DFT results

| Crystal | System | Functional | Wiberg bond order between the central Cd and the leaving Se | q_IAO(central Cd) [e] | Partial charge on the leaving selenium from intrinsic atomic orbital analysis [e] | Wiberg bond order (WBO) of the new cadmium–chlorine bond |
|---|---|---|---|---|---|---|
| the intermediate in the aqueous cleavage of the Cd-Se bond of Cd(OH)(H2O)2-SeH (a cluster model of CdSe) by HCl | 3 further explicit waters, etchant at 1 mol/L, its parts already together, a path on which the metal first binds the new group; at this point: with the bond whole and a new group other than water on the metal | ωB97M-V/SMD//B3LYP-D4 | 0.41 | 1.41 | -0.72 | 0.24 |